DFT results

## Cu2CdSnSe3Te [Aem2, No. 39]
BEEF-vdW results
remark: doubtful: it includes the strain energy of another functional's geometry
formation energy from the elements: -0.31 eV/atom

## Co2Ag2CuRu [C2/m, No. 12]
r²SCAN results
formation energy from the elements: 0.37 eV/atom

## HgAl2Po4 [I-4, No. 82]
r²SCAN results
formation energy from the elements: -0.27 eV/atom

## MgIn2SiSe6 [R-3, No. 148]
r²SCAN results
formation energy from the elements: -0.63 eV/atom

## Ti2FeIr2CuGa2 [I-4, No. 82]
r²SCAN results
remark: doubtful: it includes the strain energy of another functional's geometry
formation energy from the elements: -0.55 eV/atom

## Sc6AlGaO [P42/mmc, No. 131]
GGA-PBEsol results
formation energy from the elements: -0.99 eV/atom

## ordered Ti2Te2.5S0.5 [C2/m, No. 12]
GGA-PBEsol results
formation energy from the elements: -0.88 eV/atom

## BAl3AsSb3 [P3m1, No. 156]
PET-OMat-S (machine-learned potential) results
formation energy from the elements: 0.18 eV/atom

## LaZnGa [Imm2, No. 44]
HSE06 results
remark: doubtful: it includes the strain energy of another functional's geometry
formation energy from the elements: -0.61 eV/atom

## Co2PdFe9 [P4/mmm, No. 123]
SevenNet-0 (machine-learned potential) results
formation energy from the elements: -0.09 eV/atom

## ZnPt4Ni2Pd2 [Imm2, No. 44]
TM results
remark: doubtful: it includes the strain energy of another functional's geometry
formation energy from the elements: -0.15 eV/atom

## Ir3AgCu2 [P3m1, No. 156]
mBEEF results
remark: doubtful: it includes the strain energy of another functional's geometry
formation energy from the elements: 0.20 eV/atom

## LiIn3Sb2Te2 [P-4m2, No. 115]
GGA-PBEsol results
formation energy from the elements: -0.32 eV/atom

## Pb6CdSnS8 [P2/m]
TPSS results
remark: doubtful: it includes the strain energy of another functional's geometry
formation energy from the elements: -0.55 eV/atom

## CaPbP2O8 [C2/c, No. 15]
MACE-MPA-0+D3(BJ) (machine-learned potential) results
formation energy from the elements: -2.35 eV/atom

## Co6PdGe4 [P3m1, No. 156]
SevenNet-0 (machine-learned potential) results
formation energy from the elements: -0.14 eV/atom

## ordered PbS0.4Se0.2Te0.4 [C2/m, No. 12]
PET-OMat-S (machine-learned potential) results
formation energy from the elements: -0.48 eV/atom

## ZrScGa4 [P6/mmm, No. 191]
r²SCAN results
formation energy from the elements: -0.58 eV/atom

## Nb2VSnSe8 [P3m1, No. 156]
PET-OMat-S (machine-learned potential) results
remark: doubtful: it includes the strain energy of another functional's geometry
formation energy from the elements: -0.60 eV/atom

## ordered WSe1.5Te0.25S0.25 [P1, No. 1]
rev-vdW-DF2 results
remark: doubtful: it includes the strain energy of another functional's geometry
formation energy from the elements: -0.42 eV/atom

## NbAlN [P4/nmm, No. 129]
RPA@r2SCAN results
formation energy from the elements: -0.58 eV/atom

## CaY3In8 [R3m, No. 160]
GGA-PBEsol results
formation energy from the elements: -0.41 eV/atom

## La3RhCd3Sn2 [P-62m, No. 189]
mBEEF results
remark: doubtful: it includes the strain energy of another functional's geometry
formation energy from the elements: -0.72 eV/atom

## BaLaNO [Pca21, No. 29]
r2SCAN+D4 results
remark: doubtful: it includes the strain energy of another functional's geometry
formation energy from the elements: -2.19 eV/atom